First-principles data

Compound & Case & Method & Remark & Result \\
\hline
aqueous-phase oxidation of the Ge-Ge bond of Ge(GeH₃)₂(OH)-GeH₃ (Ge cluster model) by PAA + HF & 3 further explicit waters, etchant at 1 mol/L, its parts already together, multistep oxidation & LC-ωPBE-D3(BJ)/SMD//B3LYP-D4 & this method missed its lab check; the change with temperature is unreliable; ωB97M-V's barriers for Ge and SiGe are far above those from measured etch rates & log10 of the pseudo-first-order Eyring rate constant per bond in s⁻¹ at 80 °C and 1 mol/L preassociated etchant -6.6 \\
cubic boron arsenide & silicon replacing boron complexed with a missing boron atom, in its lowest form at each charge & HSE06 hybrid DFT & the spin is unsure; not checked against measurements & change in defect formation energy at -1.5% volumetric strain under hydrostatic deformation, charge state 0 150 meV; change in defect formation energy at +1.5% volumetric strain under hydrostatic deformation, charge state 0 -155 meV; formation energy shift for q = 0 under -2% in-plane biaxial strain on (001), energetically preferred orientation 66 meV; formation energy shift for q = 0 under +2% in-plane biaxial strain on (001), energetically preferred orientation -429 meV; formation enthalpy change of the defect in charge state 0 with uniaxial loading along [110] to -1% strain, preferred orientation 23 meV; formation enthalpy change of the defect in charge state 0 with uniaxial loading along [110] to +1% strain, preferred orientation -119 meV \\
bare Ta(110) & ordered monolayer of the carboxylic acid C12H25NO2 (R-COOH → RCOO* + ½ H2, R = 11-aminoundecyl), 4.35 molecules per nm², 1 per cell & rev-vdW-DF2 & not checked against measurements & work function of the unfunctionalized surface 4.98 eV \\
hydroxylated (0001) surface of α-Al₂O₃ with a bridging OH density of 15.3 nm⁻² & reaction W(CO)6 → W(CO)5* + CO (neutral ligand's displacement), 1.37 nm² cell & rev-vdW-DF2//r²SCAN+rVV10 & not checked against measurements & adsorption energy of the reactant before it reacts (negative values mean binding) -0.37 eV; energy of reaction between isolated reactants and isolated products 0.70 eV; ΔE_rxn from the separated reactants to the separated products, at the most favourable site found 0.49 eV; reaction energy to the adsorbed product state, referenced to the separated reactants, before desorption 0.52 eV; energy cost of desorbing the gaseous product from the surface 0.19 eV \\
short-circuited capacitor of tetragonal P4mm PbZr₀.₅Ti₀.₅O₃(001) with TiN(001) electrodes & 17 cation planes thick, ending in (Zr,Ti)O2, ordered alloy, rock-salt TiN strained to fit the film, abrupt single-domain model & r²SCAN+rVV10 & not checked against measurements & bulk ⟨Δz⟩ (mean out-of-plane polar cation–anion offset) 0.42 Å \\
ZrO₂(001) (monoclinic, clean surface) & ordered monolayer of the alcohol C8H18O (R-OH → RO* + H*, R = octyl, H* on a surface anion), 2.48 molecules per nm², 2 per cell & optB88-vdW on rev-vdW-DF2 geometries & not checked against measurements; the surface may rebuild to a lower form & per-molecule reaction energy ΔE_r (from the uncoated surface and gaseous reactant, ΔE_r < 0 favorable) -2.83 eV \\
dication [Zr(C₂H₃O₃)(OH)(H₂O)₅]²⁺ in water & dodecahedral, singlet, ligand bound by 1 alcohol OH and 1 carboxyl O, protonated at coordinated alcohol O; ligand, in any protonation state: glycolate & B3LYP-D4/C-PCM with no outer waters & - & r(Zr–O_carboxyl) 2.116 Å; bond length between Zr and the ligand's alcohol OH 2.291 Å; Zr–OH bond length 1.980 Å; shortest Zr–O(water) distance 2.273 Å; longest Zr–O(H2O) bond 2.364 Å \\
Hf(NMe2)4 adsorbed on bare Ge(111), with adatoms and rest atoms (2×2) & coverage 0.60 per nm², intact & r²SCAN+rVV10 & - & distortion energy of the surface on adsorption 0.12 eV; adsorbate strain energy (distortion/interaction analysis) 0.48 eV; interaction energy between the deformed adsorbate and the deformed surface -1.98 eV; nonlocal dispersion component of E_ads -0.67 eV \\